DFT results

We ran HSE06 on Al on In's site next to Zn on In's site in bixbyite In2O3 (space group Ia-3) (charge 0, spin 1/2, on the In site with 6 O at a mean 2.18 Å and the In site with 6 O at a mean 2.19 Å, about C1 symmetry, nucleus: In with 6 O at 2.13 to 2.35 Å, 2.35 Å from the atom with the most spin) (remark: a lower, rearranged state exists) and found that its quadrupole coupling eQVzz/h of ¹¹⁵In is 193 MHz, its field-gradient asymmetry η is 0.83, its net spin on the atom (in its Voronoi cell) is -0.005 electrons, its net s spin on the atom (in its PAW sphere) is -0.002 electrons, its net p spin on the atom (in its PAW sphere) is -0.004 electrons and its net d spin on the atom (in its PAW sphere) is -0.001 electrons.